DFT results

At the PET-OMAD-S+D3(BJ) (machine-learned potential) level, Br2HLu (P63/mmc, hexagonal) shows a Hill shear modulus of 21.75 GPa, an aggregate Young's modulus Y (VRH) of 54.35 GPa, an elastic stiffness c11 of 122.2 GPa, an elastic stiffness c12 of 28.32 GPa, an elastic stiffness c13 of 7.12 GPa and an elastic stiffness c33 of 43.65 GPa.
At the DFT-PBEsol level, Ag4InLa (F-43m, cubic) shows a Hill shear modulus of 37.26 GPa, an aggregate Young's modulus Y (VRH) of 98.46 GPa, an elastic stiffness c11 of 128.2 GPa, an elastic stiffness c12 of 73.53 GPa, an elastic stiffness c44 of 45.83 GPa and a VRH Poisson's ratio of 0.321.
According to DFT-PBEsol, ordered In0.8Al0.2P0.8Sb0.2 (R3m, rhombohedral) has a Hill shear modulus of 27.49 GPa, an aggregate Young's modulus Y (VRH) of 71.83 GPa, an elastic stiffness c11 of 102.1 GPa, an elastic stiffness c12 of 44.78 GPa, an elastic stiffness c13 of 36.46 GPa and an elastic stiffness c33 of 117.0 GPa.
According to PET-OMat-S (machine-learned potential), AgCl6IrK2 (P-3m1, trigonal) has a Hill shear modulus of 2.87 GPa, an aggregate Young's modulus Y (VRH) of 7.93 GPa, an elastic stiffness c11 of 18.41 GPa, an elastic stiffness c12 of 9.08 GPa, an elastic stiffness c13 of 4.44 GPa and an elastic stiffness c33 of 27.01 GPa.
At the PET-OMAD-S (machine-learned potential) level, ordered Mg0.25Zn0.75S0.25Te0.5Se0.25 (Pmm2, orthorhombic) shows a Hill shear modulus of 21.52 GPa, an aggregate Young's modulus Y (VRH) of 56.68 GPa, an ω_max(Γ) of the simulation cell of 291.0 1/cm, a mixing enthalpy with respect to Pmm2 MgZn3SSe3 and Pmm2 MgZn3STe3 of 5.783 meV atom⁻¹, a VRH Poisson's ratio of 0.317 and an isotropic aggregate V_P of 4.082 km/s.
At the SevenNet-l3i5 (machine-learned potential) level, Ni6SbSn (P-6m2, hexagonal) shows a Hill shear modulus of 50.19 GPa, an aggregate Young's modulus Y (VRH) of 136.8 GPa, an elastic stiffness c11 of 239.5 GPa, an elastic stiffness c12 of 135.9 GPa, an elastic stiffness c13 of 124.9 GPa and an elastic stiffness c33 of 243.2 GPa.
According to MACE-MPA-0 (machine-learned potential), CdTa2O6 (Imm2) has a Hill shear modulus of 79.24 GPa, an aggregate Young's modulus Y (VRH) of 205.1 GPa, a VRH Poisson's ratio of 0.294, an isotropic aggregate V_P of 5.854 km/s, an aggregate shear-wave velocity V_S of 3.162 km/s and a Debye temperature from elastic constants of 443.7 K.
At the PET-OMat-S (machine-learned potential) level, ordered In0.5Al0.5BP2 (Pm, monoclinic) shows a Hill shear modulus of 56.18 GPa, an aggregate Young's modulus Y (VRH) of 139.8 GPa, a VRH Poisson's ratio of 0.244, an empirically estimated Vickers hardness of 8.483 GPa, an isotropic aggregate V_P of 6.914 km/s and an aggregate shear-wave velocity V_S of 4.022 km/s.